Simulation summary

## Al2O3 (amorphous, 7.2 surface F per nm²), surface Al atom (bonded to F and 3 O; 1.5 Å below the adsorbate-free surface's top heavy atom) beside reacted SiHCl3 (split into Cl2HSi (on O) and Cl (on Al)), areal coverage of 0.90 per square nanometer
PBEsol ΔSCF on r2SCAN+rVV10 geometries results
remark: its lab check passed, but had no case like this; one small patch, and a learned potential made the glass; the surface is metastable, as it has a lower form; its calibration, in a metal, may not carry over; other products may be lower
Al 2p3/2 core-level binding energy (CLBE, from the surface's pre-adsorption vacuum level, aligned to one measured peak): 80.77 eV